According to r²SCAN+D4, AgAl4GeSb3 (P-43m) has a K0 of 62 GPa.

At the r²SCAN+U level, KBa2SrCrTiRu2O12 (Cmme) shows a net magnetization μ₀M with unconstrained spin directions of 0.09 T and a stabilisation of the most favourable collinear or non-collinear magnetic structure with respect to FM of 205 meV per magnetic atom.